Computed values

gas-phase dissociation i-C3F7OCH3 → (CF3)2CFOCH2 + H, parent molecule: heptafluoroisopropyl methyl ether / ωB97M-V//ωB97X-D3(BJ) (remark: not checked against measurements) / BDE(0 K): 4.24 eV
gas-phase dissociative ionization e⁻ + CuCl(vtms) → Cu(vtms) + Cl⁺ + 2 e⁻, vtms: vinyltrimethylsilane / r²SCAN-D4//ωB97X-D3(BJ) (remark: not checked against measurements) / thermochemical threshold at 0 K: 18.32 eV
Br atom transfer from adsorbed SiHBr to the Si-terminated (112) surface of tetragonal WSi2, leaving SiH* / harmonic transition-state theory on r²SCAN+rVV10//rev-vdW-DF2 (remark: the same calculation in rev-vdW-DF2 missed its lab check on barriers; the surface itself rearranges) / lg(k_fwd/s⁻¹) at 200 °C: 10.5 / lg(k_fwd/s⁻¹) at 300 °C: 10.8 / lg(k_fwd/s⁻¹) at 400 °C: 11.0
clean Si(001)-(2×1) surface, band of the antisymmetric Si-H stretch of SiH3 bonded to Ge (2 modes per cell) at the reacting site after the step SiH4(g) → SiH3* + H* (at neighbouring atoms of two dimers in one row (bare Si and bare Ge)), cell area 2.4 nm² / r²SCAN+rVV10 (remark: the product may have lower forms) / harmonic vibrational frequency (intensity-weighted average): 2226 cm-1 / anharmonic wavenumber ν̃_anh (Morse approximation): 2149 cm-1 / ω_harm (D in place of H): 1609 cm-1
reaction cyclo[C(CHCH2)CCHCHCH]* → cyclo[C(CH)CCHCHCH]* + CH2* on Si-terminated IrSi(011) (axes b < a < c) / r²SCAN+rVV10//rev-vdW-DF2 (remark: the same calculation in rev-vdW-DF2 missed its lab check) / energy barrier for the surface reaction from the adsorbed initial state: 1.50 eV
In-Ga-Zn oxide (amorphous, 5:1:6 metal atomic ratio), O atom (bonded to 2 In and 2 Zn; 2.92 Å from the defect) at interstitial H (charge -1; as H on metal; nearest metals In at 1.9 Å, In at 2.0 Å, In at 2.2 Å, Zn at 2.9 Å and In at 3.5 Å) / r2SCAN meta-GGA (remark: not checked against measurements; a learned potential made the glass; usually not the lowest form at this charge; includes a lasting rearrangement of the glass; without the cell's charged background, about 0.2 eV higher per unit of positive charge; with the core hole its sign may differ) / ΔEB(O 1s, initial state) with respect to the pristine-film O average: -0.17 eV / O 1s BE shift (initial state only, same atom, defective minus pristine): -0.18 eV
LaLuO3 perovskite, (001) epitaxial film at a biaxial misfit strain of -1%, P21/m phase / r²SCAN+rVV10 (remark: not checked against measurements) / ΔE_strain relative to the unstrained structure: 13.3 meV per formula unit / average in-plane stress (tensile positive): -2.9 GPa
a-SiO2 in the dried state (surface concentration of free OH: 1.4/nm²) with Si sites that are strained and exposed, reaction Ge2H6 → GeH2(GeH3)* + H* (opening one of the surface's Si-O bonds), 1.45 nm² supercell / r²SCAN+rVV10 (remark: one patch of a glass that a learned potential made; the slab has a lower form) / Ge-O distance of the bond formed in the reaction, in the product geometry: 1.81 angstrom / H-Si distance of the bond formed in the reaction, in the product geometry: 1.45 angstrom
antipolar orthorhombic Pbca ZrO2, lattice-matched to the polar phase's (001) plane under -2% biaxial strain, in its own preferred orientation by energy / HSE06 on r²SCAN+rVV10 geometries (remark: not checked against measurements) / calculated energy gap: 5.4 eV
cubic diamond (C), Mo_C, total spin moment of 0 μB in the +2 charge state and 1 μB in the +1 charge state / HSE06 + one-dimensional multiphonon theory (remark: the carrier changes its orbital on the way; such values missed their lab check badly, and real capture can be far faster) / σp (direct multiphonon, 300 K, q = +1): 2.5e-23 cm² / σp (direct multiphonon, 450 K, q = +1): 2.2e-21 cm² / Cp (300 K, direct multiphonon capture, defect charge q = +1 before capture): 3.7e-16 cm³/s / Ea(σp) near 300 K, q = +1 before capture: 0.34 eV
MgO (Fm-3m), S on O's site, net spin 1 μB at charge +1 and 0 μB at charge 0 / HISS (remark: such values missed their lab check) / full width at half maximum of the emission band at 0 K for electron capture at charge +1: 0.68 eV
SiO2 on the polar faces of 4H-SiC, C atom (bonded to 1 H at 1.11 Å and 3 Si at 1.90 to 1.91 Å; bonded to the added H; 3.6 Å into the 4H-SiC from the interface at the Si face (0001) of 4H-SiC) at interstitial H (charge +1; 4.5 Å into the 4H-SiC from the interface at the Si face (0001) of 4H-SiC) in a stack / HSE06 ΔSCF (remark: atoms' shifts narrowly missed their lab check; one small model of the interface) / C 1s XPS peak shift toward higher binding energy relative to the mean line inside defect-free 4H-SiC: 1.30 eV
amorphous SiO2 with one OH group per six Si atoms (Si36O75H6 model), reaction Si-O + NH3 → Si-NH2 + H-O of one molecule with one Si-O bond, at a typical Si–O–Si linkage of 134°, breaking bond 1.61 Å, target Si bonded to 4 O, leaving O to 2 Si / r²SCAN+rVV10 (remark: barely checked against measurements; the glass is a bond-switching model; probably about 0.2 eV too low, to judge by coupled cluster on molecules) / energy of the activated complex relative to the free gas and the bare glass: 1.81 eV / ETS − E(lowest state of the molecule beside the bond): 2.23 eV
gas-phase dissociative electron attachment e⁻ + TaCl5(SMe2) → TaCl5⁻ + Me2S / r²SCAN-D4//ωB97X-D3(BJ) (remark: not checked against measurements) / thermochemical threshold at 0 K: -1.44 eV
Sb-substituted tetragonal MoSi2(112) (Si-terminated, one Si → Sb, site depth 4.4 Å) / r²SCAN+rVV10 on rescaled rev-vdW-DF2 geometries (remark: the same calculation in rev-vdW-DF2 missed its lab check on pure metals) / substitution energy of Sb for Si (Sb referenced to gas-phase SbH3 minus 3/2 H2, Si to solid Si): 0.48 eV
amorphous In-Ga oxide (In:Ga = 1:1), Ga atom (neighbours O at 1.87, 1.88, 1.88, 1.93 and 2.11 Å; nearest metal Ga at 3.12 Å; 5.09 Å from the defect) at an O vacancy holding one H (charge 0; as H on metal; the missing O was bonded to 3 In and 1 Ga; nearest metals In at 1.6 Å, Ga at 2.2 Å, In at 2.3 Å, In at 3.3 Å and Ga at 3.6 Å) / HSE06 on r²SCAN geometries (remark: a learned potential made the glass; this form is never the stable one in HSE06) / local s spin magnetization inside the PAW sphere: 0.001 electrons / atomic p spin population (PAW sphere): 0.002 electrons / d-orbital spin population in the atom's PAW sphere: 0.001 electrons
conversion of adsorbed Pt(CH3)2 and adsorbed oxygen into adsorbed Pt(CH2)(CH3) and adsorbed OH on Pt(111) / RPBE//rev-vdW-DF2 / Ea relative to separately adsorbed reactants: 1.30 eV
RhH(PF3)(ads) → RhH(ads) + PF3(ads) on Rh(111) / optB88-vdW//rev-vdW-DF2 (remark: the same calculation in rev-vdW-DF2 missed its lab check; a ligand is bound by another atom than usual) / energy barrier for the surface reaction from the adsorbed initial state: 0.20 eV
O-vacancy defect with 2 added F near the interface of amorphous SiO2 on amorphous InGaZnO4, model 2, 1.2 Å deep in a-InGaZnO4, measured from interface 1 / r2SCAN meta-GGA (remark: one site in one model; the defect moves or rebonds away from this site; a nearby site is lower; a lower structure may be missing; not checked against measurements) / energy gained by binding 2 separate interstitial F atoms from 7.0 Å into a-InGaZnO4 (positive if bound), EF at the top of the a-InGaZnO4 valence band: 1.67 eV / E_bind (>0 if bound) with respect to 2 separate F_i at 7.0 Å inside a-InGaZnO4, EF at the a-InGaZnO4 mid-gap: 2.76 eV / binding energy (positive if bound) relative to 2 separate atoms of interstitial F 7.0 Å into the amorphous InGaZnO4, Fermi level at the CBM of amorphous InGaZnO4: 2.76 eV
In-Ga-Zn oxide (amorphous, 1:1:4 metal atomic ratio), Zn atom (bonded to 4 O; 3.69 Å from the defect) at interstitial H (charge -1; as a hydroxyl; nearest metals Zn at 2.3 Å, In at 2.6 Å, Ga at 2.7 Å, In at 2.8 Å and Ga at 2.8 Å) / r2SCAN meta-GGA (remark: such values missed their lab check; a learned potential made the glass; it may ionize in a larger cell; metals trap two of the electrons, and in HSE06 such forms are almost never as stable as charge +1) / electric quadrupole interaction constant C_Q(⁶⁷Zn): 23.5 MHz / electric field gradient asymmetry parameter: 0.48
a-HfO2 (6.7 OH/nm²), reaction O-H* + HfCp(NMe2)3 → O-Hf(C5H5)(NMe2)2* + HNMe2 (HfCp(NMe2)3 = (cyclopentadienyl)tris(dimethylamido)hafnium) at a full inhibitor layer of methanethiol (bound by MeSH + OH* → CH3S* + H2O; 3.3 per nm²), in-plane cell area 1.19 nm², pressure of the gas 10 Pa / transition-state theory on optB88-vdW//r²SCAN+rVV10 (remark: not checked against measurements; a spectator ligand has slipped on or left its metal; one patch of a glass that a learned potential made; the top may be a constrained point on the way into the layer; with estimated vibrations) / lg(r_net / s⁻¹) per site, competing pathways excluded, T = 150 °C: -13.5 / lg(r_net / s⁻¹) per site, competing pathways excluded, T = 250 °C: -12.3 / lg(r_net / s⁻¹) per site, competing pathways excluded, T = 350 °C: -11.5
gas-phase dissociation ZnCl(OiPr)⁺ → ZnCl⁺ + OiPr / ωB97M-V//ωB97X-D3(BJ) (remark: not checked against measurements; the ion is at best metastable) / energy change on dissociation at 0 K: 3.09 eV
atomic Cl adlayer on Al-terminated Al3Ti(110), surface cell area 1.4 nm² / rev-vdW-DF2 (remark: the surface itself rearranges; at best metastable in rev-vdW-DF2; lies above a mixture of thinner and denser layers in rev-vdW-DF2) / work function Φ at 7.1 nm⁻²: 5.18 eV / mean Bader partial charge summed over each adsorbate, at 7.1 adsorbates per square nanometer: -0.83 e
gas-phase dissociation GeEt3 → GeEt2 + C2H5 / CCSD(T)//ωB97X-D3(BJ) (remark: not checked against measurements) / BDE(0 K): 1.97 eV
cubic Cu (Fm-3m), stretched along [110], otherwise unconstrained / r2SCAN meta-GGA / transverse strain along [001] at 1% tensile strain: -0.8 % / transverse strain along [001] at 2.5% tensile strain: -2.1 % / transverse strain along [001] at 5% tensile strain: -4.4 % / transverse strain along [001] at 6.2% tensile strain: -5.6 % / transverse strain along [001] at 7.5% tensile strain: -7.0 % / transverse strain along [001] at 8.8% tensile strain: -8.4 %
one magnesium atom on an unsupported 1T-HfS2 monolayer with two sulfur vacancies, one on each side, at the closest possible distance, adsorbed state, 46-atom supercell of the sheet / HSE06+rVV10 on r²SCAN+rVV10 geometries / absolute HOMO level on the vacuum scale, atom side: -4.70 eV / lowest unoccupied eigenvalue aligned to the electrostatic vacuum potential on the atom's side: -4.40 eV
antiparallel SnSe2/HfSe2 heterobilayer with AbC AcB stacking (SnSe2 on top), atomic planes listed from the bottom, A/B/C for anions, layers strained to share one in-plane unit cell / optB86b-vdW (remark: not checked against measurements; sensitive to the choice of valence shells) / spacing of the atomic planes bounding the van der Waals gap: 3.040 angstrom
SiHOH(ads) → SiOH(ads) + H(ads) on the Mo(110) surface / harmonic transition-state theory on optB88-vdW//rev-vdW-DF2 (remark: the same calculation in rev-vdW-DF2 missed its lab check on barriers) / lg(k_fwd/s⁻¹) at 200 °C: 12.8 / lg(k_fwd/s⁻¹) at 300 °C: 12.8 / lg(k_fwd/s⁻¹) at 400 °C: 12.8 / log10 of the backward rate constant in site⁻¹ s⁻¹ at 300 °C and unit coverages: 9.3
Si2Cl6* → SiCl2SiCl3* + Cl* on the Si-terminated NbSi2(10-12) surface / r²SCAN+rVV10//rev-vdW-DF2 (remark: the same calculation in rev-vdW-DF2 missed its lab check) / energy barrier for the surface reaction from the adsorbed initial state: 0.40 eV / ETS − E(gas-phase reactant): -0.14 eV
RP-type layered perovskite Ba3Zr2O7, (001) film at +2% biaxial strain, space group Cmcm / GGA-PBEsol (remark: not checked against measurements) / lowest optical phonon frequency at q = 0 (24-atom cell, no non-analytic correction): 22 cm-1 / max. optical phonon freq. at Γ (24-atom cell, no NAC): 731 cm-1
Si-C bond scission in Si(OH)3-CH3 (low-k SiCOH cluster model) by aqueous OH⁻ in the presence of N(CH3)4⁺, 3 extra explicit H2O, [preassociated etchant] = 1 M, associative mechanism / B3LYP-D4/C-PCM (remark: this method missed its lab check; B3LYP-D4 and ωB97M-V disagree, so the saddle may be misplaced) / Gibbs free energy increase at 25 °C between the two points that define the ωB97M-V barrier: 158.9 kJ mol⁻¹
a-Al2O3 (7.2 OH/nm²), dicarbonyl(methylcyclopentadienyl)(nitrosyl)molybdenum adsorbed on a full inhibitor layer of acetylacetone (enol) (bound by Hacac + OH* → C5H7O2* + H2O; 3.6 per nm²), 1.11 nm² supercell / optB88-vdW//r²SCAN+rVV10 (remark: not checked against measurements; one patch of a glass that a learned potential made; the slab has a lower form) / molecular ΔE_ads (negative for binding): -0.78 eV